Calculated properties

Mn3Co (Fm-3m) by r2SCAN+rVV10 => electronic density of states near the Fermi level (within about 0.2 eV) 0.793 states/eV per atom, mean magnitude of the group velocity on the Fermi surface 2.315 10⁵ m/s, electron spin polarization in an energy window around EF -41.25 %, maximum site-projected spin moment 3.839 Bohr magnetons
intermetallic Mg6Y2Zr (P6/mmm, hexagonal), (11-20) surface, 8.9 Å film by HSE12s => electronic density of states near the Fermi level (within about 0.2 eV) 1.053 states/eV per atom
intermetallic ZrV2Ru3 (P4/mmm, tetragonal), (110) surface, 6.3 Å film by DFT-r2SCAN => electronic density of states near the Fermi level (within about 0.2 eV) 1.005 states/eV per atom
intermetallic Ru4Ni (Immm, orthorhombic) by optB86b-vdW => electronic density of states near the Fermi level (within about 0.2 eV) 0.976 states/eV per atom
1T-TaS2 (P-3m1), sheet, 2 layers by r2SCAN+D3(BJ) => electronic density of states near the Fermi level (within about 0.2 eV) 0.516 states/eV per atom
CrRu3 (Imm2), (100) surface, 5.3 Å film by DFT-r2SCAN (remark: doubtful: a missing or small moment may come from starting with too little spin, or none) => electronic density of states near the Fermi level (within about 0.2 eV) 1.248 states/eV per atom
intermetallic NiAu2Zn3 (P4/mmm, tetragonal) by OFR2 => electronic density of states near the Fermi level (within about 0.2 eV) 0.353 states/eV per atom
intermetallic Mg4CuZn, film with its surfaces parallel to the (100) planes, about 13 Å thick, with Ca for the outermost Mg by DFT-PBEsol => electronic density of states near the Fermi level (within about 0.2 eV) 0.537 states/eV per atom